According to DFT (r2SCAN), BeCdGe2As4 (space group I-4, #82) (remark: signs depend on the cell's orientation) has an ionic Pockels coefficient r41 of -0.73 pm/V, an ionic Pockels coefficient r63 of -0.96 pm/V, an ionic Pockels coefficient r51 of 0.00 pm/V and an ionic Pockels coefficient r13 of -0.07 pm/V.
According to DFT (r2SCAN), BaBe(PO4)F (space group Cc) (remark: signs depend on the cell's orientation) has an ionic Pockels coefficient r33 of -2.12 pm/V, an ionic Pockels coefficient r53 of 1.38 pm/V, an ionic Pockels coefficient r23 of 1.49 pm/V, an ionic Pockels coefficient r62 of -1.07 pm/V, an ionic Pockels coefficient r21 of -0.80 pm/V and an ionic Pockels coefficient r31 of 0.97 pm/V.
At the DFT (r2SCAN) level, MgHfWO6 (space group P42nm, #102) (remark: signs depend on the cell's orientation) shows an ionic Pockels coefficient r33 of -5.24 pm/V, an ionic Pockels coefficient r13 of 1.39 pm/V and an ionic Pockels coefficient r51 of 1.17 pm/V.
At the r2SCAN and r2SCAN+rVV10 level, defect chalcopyrite CdGa2Te4 (space group I-4) (remark: signs depend on the cell's orientation) shows an ionic Pockels coefficient r41 of -0.76 pm/V, an ionic Pockels coefficient r63 of 0.09 pm/V, an ionic Pockels coefficient r51 of 0.16 pm/V and an ionic Pockels coefficient r13 of 0.11 pm/V.
According to DFT (r2SCAN), Bi(SeO3)Cl (space group P212121) (remark: signs depend on the cell's orientation) has an ionic Pockels coefficient r52 of 3.51 pm/V, an ionic Pockels coefficient r63 of 2.57 pm/V and an ionic Pockels coefficient r41 of 1.76 pm/V.
At the r2SCAN and r2SCAN+rVV10 level, LiC3O3N3H3Cl (space group R3m) (remark: signs depend on the cell's orientation) shows an ionic Pockels coefficient r33 of 0.63 pm/V, an ionic Pockels coefficient r51 of -0.19 pm/V, an ionic Pockels coefficient r22 of 0.99 pm/V and an ionic Pockels coefficient r13 of 0.28 pm/V.
At the DFT (r2SCAN) level, Ag4CdSi2S7 (space group Cc) (remark: signs depend on the cell's orientation) shows an ionic Pockels coefficient r33 of 0.81 pm/V, an ionic Pockels coefficient r13 of -1.61 pm/V, an ionic Pockels coefficient r51 of -1.03 pm/V, an ionic Pockels coefficient r21 of 0.89 pm/V, an ionic Pockels coefficient r62 of 0.87 pm/V and an ionic Pockels coefficient r42 of 1.01 pm/V.
At the DFT (r2SCAN) level, Ca2WO5 (space group C2) (remark: signs depend on the cell's orientation) shows an ionic Pockels coefficient r22 of 3.04 pm/V, an ionic Pockels coefficient r61 of 1.56 pm/V, an ionic Pockels coefficient r32 of 0.76 pm/V, an ionic Pockels coefficient r43 of 0.49 pm/V, an ionic Pockels coefficient r12 of 0.12 pm/V and an ionic Pockels coefficient r52 of -0.19 pm/V.
At the r2SCAN and r2SCAN+rVV10 level, Janus SnSeS (space group P3m1) (remark: signs depend on the cell's orientation) shows an ionic Pockels coefficient r22 of 0.51 pm/V, an ionic Pockels coefficient r33 of -0.39 pm/V, an ionic Pockels coefficient r51 of 0.26 pm/V and an ionic Pockels coefficient r13 of 0.12 pm/V.
At the DFT (r2SCAN) level, chalcopyrite InGaP2 (space group I-42d) (remark: signs depend on the cell's orientation) shows an ionic Pockels coefficient r63 of 0.51 pm/V and an ionic Pockels coefficient r41 of 0.60 pm/V.
According to r2SCAN and r2SCAN+rVV10, LiC5H3O2N4·2H2O (space group P1, #1) (remark: signs depend on the cell's orientation) has an ionic Pockels coefficient r11 of -1.04 pm/V, an ionic Pockels coefficient r43 of -0.70 pm/V, an ionic Pockels coefficient r22 of 0.84 pm/V, an ionic Pockels coefficient r62 of -0.31 pm/V, an ionic Pockels coefficient r41 of 0.31 pm/V and an ionic Pockels coefficient r32 of -0.23 pm/V.
According to DFT (r2SCAN), ZrNbO4F (space group P2221, #17) (remark: signs depend on the cell's orientation) has an ionic Pockels coefficient r63 of -3.71 pm/V, an ionic Pockels coefficient r52 of 0.86 pm/V and an ionic Pockels coefficient r41 of -0.18 pm/V.
At the DFT (r2SCAN) level, SnGeSiO6 (space group P312, #149) (remark: signs depend on the cell's orientation) shows an ionic Pockels coefficient r22 of 0.02 pm/V and an ionic Pockels coefficient r41 of -0.05 pm/V.
According to r2SCAN and r2SCAN+rVV10, ordered Cd0.25Zn0.75Se (space group P-4m2, #115) (remark: signs depend on the cell's orientation) has an ionic Pockels coefficient r51 of 0.50 pm/V and an ionic Pockels coefficient r13 of 0.22 pm/V.
At the r2SCAN and r2SCAN+rVV10 level, AgZn2GaTe4 (space group I-42m, #121) (remark: signs depend on the cell's orientation) shows an ionic Pockels coefficient r41 of 0.20 pm/V and an ionic Pockels coefficient r63 of 0.09 pm/V.
At the r2SCAN and r2SCAN+rVV10 level, SrAu2GeSe4 (space group I222) (remark: signs depend on the cell's orientation) shows an ionic Pockels coefficient r41 of 3.00 pm/V, an ionic Pockels coefficient r63 of 0.07 pm/V and an ionic Pockels coefficient r52 of 0.29 pm/V.
At the DFT (r2SCAN) level, Ag2ZnSiO4 (space group Pc, #7) (remark: signs depend on the cell's orientation) shows an ionic Pockels coefficient r11 of 0.47 pm/V, an ionic Pockels coefficient r31 of -1.02 pm/V, an ionic Pockels coefficient r53 of -0.31 pm/V, an ionic Pockels coefficient r33 of -0.12 pm/V, an ionic Pockels coefficient r23 of -0.14 pm/V and an ionic Pockels coefficient r13 of -0.11 pm/V.
At the r2SCAN and r2SCAN+rVV10 level, K2S3 (space group Cmc21, #36) (remark: signs depend on the cell's orientation) shows an ionic Pockels coefficient r33 of 0.43 pm/V, an ionic Pockels coefficient r51 of 1.03 pm/V, an ionic Pockels coefficient r13 of 0.67 pm/V, an ionic Pockels coefficient r23 of 0.30 pm/V and an ionic Pockels coefficient r42 of 0.52 pm/V.
At the DFT (r2SCAN) level, CaBi2TiO6 (space group R3, #146) (remark: signs depend on the cell's orientation) shows an ionic Pockels coefficient r33 of -10.8 pm/V, an ionic Pockels coefficient r13 of -7.59 pm/V, an ionic Pockels coefficient r51 of -3.96 pm/V, an ionic Pockels coefficient r41 of -4.22 pm/V, an ionic Pockels coefficient r11 of -3.70 pm/V and an ionic Pockels coefficient r22 of -2.55 pm/V.
At the DFT (r2SCAN) level, Ag3GeF7 (space group Cm) (remark: signs depend on the cell's orientation) shows an ionic Pockels coefficient r31 of 4.20 pm/V, an ionic Pockels coefficient r33 of 0.61 pm/V, an ionic Pockels coefficient r13 of -0.38 pm/V, an ionic Pockels coefficient r51 of -0.45 pm/V, an ionic Pockels coefficient r53 of -0.32 pm/V and an ionic Pockels coefficient r23 of -0.07 pm/V.
At the DFT (r2SCAN) level, Al2SiSe (space group I-42d, #122) (remark: signs depend on the cell's orientation) shows an ionic Pockels coefficient r63 of -0.04 pm/V and an ionic Pockels coefficient r41 of -0.30 pm/V.
At the r2SCAN and r2SCAN+rVV10 level, MgIn2Te2Se2 (space group C2, #5) (remark: signs depend on the cell's orientation) shows an ionic Pockels coefficient r12 of 1.67 pm/V, an ionic Pockels coefficient r61 of 0.02 pm/V, an ionic Pockels coefficient r43 of -1.06 pm/V, an ionic Pockels coefficient r32 of -0.55 pm/V, an ionic Pockels coefficient r41 of 0.33 pm/V and an ionic Pockels coefficient r52 of 0.17 pm/V.
At the r2SCAN and r2SCAN+rVV10 level, KSnAs (space group P63mc, #186) (remark: signs depend on the cell's orientation) shows an ionic Pockels coefficient r33 of -1.32 pm/V, an ionic Pockels coefficient r51 of 0.60 pm/V and an ionic Pockels coefficient r13 of -0.46 pm/V.
At the DFT (r2SCAN) level, Nb2FePdSn2 (space group I-42d) (remark: signs depend on the cell's orientation) shows an ionic Pockels coefficient r63 of 1.49 pm/V and an ionic Pockels coefficient r41 of 0.95 pm/V.
At the DFT (r2SCAN) level, Tb(HCO2)3 (space group R3m, #160) (remark: signs depend on the cell's orientation) shows an ionic Pockels coefficient r22 of -1.43 pm/V, an ionic Pockels coefficient r51 of -1.51 pm/V, an ionic Pockels coefficient r33 of 0.77 pm/V and an ionic Pockels coefficient r13 of -0.76 pm/V.
According to r2SCAN and r2SCAN+rVV10, ordered Mg0.5Cd0.5GeAs2 (space group I-4, #82) (remark: signs depend on the cell's orientation) has an ionic Pockels coefficient r63 of 0.89 pm/V, an ionic Pockels coefficient r41 of 0.81 pm/V, an ionic Pockels coefficient r13 of 0.00 pm/V and an ionic Pockels coefficient r51 of -0.01 pm/V.
At the r2SCAN and r2SCAN+rVV10 level, ZnIn4P4S (space group R3m, #160) (remark: signs depend on the cell's orientation) shows an ionic Pockels coefficient r33 of 0.81 pm/V, an ionic Pockels coefficient r22 of -0.27 pm/V, an ionic Pockels coefficient r51 of -0.07 pm/V and an ionic Pockels coefficient r13 of -0.22 pm/V.
According to r2SCAN and r2SCAN+rVV10, Ba2ScInS5 (space group Cmc21) (remark: signs depend on the cell's orientation) has an ionic Pockels coefficient r13 of 0.80 pm/V, an ionic Pockels coefficient r51 of 0.68 pm/V, an ionic Pockels coefficient r42 of -1.30 pm/V, an ionic Pockels coefficient r23 of -0.33 pm/V and an ionic Pockels coefficient r33 of 0.11 pm/V.
According to DFT (r2SCAN), AgCuIn2Sn2S8 (space group Imm2) (remark: signs depend on the cell's orientation) has an ionic Pockels coefficient r33 of 0.12 pm/V, an ionic Pockels coefficient r23 of -0.74 pm/V, an ionic Pockels coefficient r13 of 0.15 pm/V, an ionic Pockels coefficient r51 of 0.17 pm/V and an ionic Pockels coefficient r42 of -1.38 pm/V.
According to DFT (r2SCAN), zincblende BePo (remark: signs depend on the cell's orientation) has an ionic Pockels coefficient r41 of 1.16 pm/V.
According to DFT (r2SCAN), Na2CdGe2S6 (space group Cc, #9) (remark: signs depend on the cell's orientation) has an ionic Pockels coefficient r62 of 0.59 pm/V, an ionic Pockels coefficient r51 of -0.25 pm/V, an ionic Pockels coefficient r21 of 0.16 pm/V, an ionic Pockels coefficient r53 of -0.18 pm/V, an ionic Pockels coefficient r33 of 0.23 pm/V and an ionic Pockels coefficient r11 of 0.31 pm/V.
According to DFT (r2SCAN), ordered Mg0.5Hg0.5S (space group Pmc21, #26) (remark: signs depend on the cell's orientation) has an ionic Pockels coefficient r33 of 4.03 pm/V, an ionic Pockels coefficient r23 of -2.74 pm/V, an ionic Pockels coefficient r51 of -2.76 pm/V, an ionic Pockels coefficient r42 of -0.74 pm/V and an ionic Pockels coefficient r13 of -0.74 pm/V.